## nitrogen substituting for oxygen near the interface of amorphous Al2O3 on amorphous InGaZn4O7, at a depth of 2.2 Å in amorphous InGaZn4O7 from interface 1, 4-fold coordinated by Zn
HISS results
remark: one site in one model; a metastable level in HSE06; the same calculation in HSE06 missed its lab check
transition level above valence band of amorphous InGaZn4O7 (+1/0): 1.14 eV

## C on O's site with added H near the interface of amorphous HfO2 on amorphous InGaZn4O7, 6.2 Å into the amorphous InGaZn4O7 from interface 1
HSE06 results
remark: one site in one model; one charge is only metastable; includes a wider rearrangement of the stack; an unsure charge correction; this method missed its lab check
transition level above valence band of amorphous InGaZn4O7 (+5/+4): 4.03 eV